Simulation summary

Q: What does r²SCAN with a full core hole give for an O atom (neighbours Ga at 1.85 Å (which has 4 O), Zn at 2.06 Å (5 O), In at 2.18 Å (5 O); 1.74 Å from the defect) at an O vacancy (charge +2; the missing O was bonded to 2 In and 2 Zn; nearest metals In at 2.0 Å, Zn at 2.5 Å, In at 2.6 Å, Zn at 3.1 Å and Zn at 3.3 Å) in amorphous InGaZnO4 with a low mass density of 5.53 g cm⁻³ (1 eV broadening applied, energy calibrant: measured ZnO peak) (remark: not checked against measurements; a learned potential made the glass; includes a lasting rearrangement of the glass)?
A: The peak cross-section of the O K-edge absorption (1st of 3 peaks) is 1.27 Mb, the peak cross-section of the O K-edge absorption (2nd of 3 peaks) is 0.49 Mb and the peak cross-section of the O K-edge absorption (3rd of 3 peaks) is 0.46 Mb.

Task: estimate the r²SCAN with a full core hole result for an O atom (neighbours Ga at 1.82 Å (which has 4 O), Ga at 1.83 Å (4 O), In at 2.32 Å (6 O)) in amorphous In-Ga-Zn oxide (In:Ga:Zn = 2:3:1) (defect-free, quenched sample 5, 1 eV broadening, energy scale calibrated to ZnO's measured peak) (remark: not checked against measurements; a learned potential made the glass).
Answer: peak cross-section of the O K-edge absorption (1st of 3 peaks) 1.12 Mb, peak cross-section of the O K-edge absorption (2nd of 3 peaks) 1.00 Mb and peak cross-section of the O K-edge absorption (3rd of 3 peaks) 0.92 Mb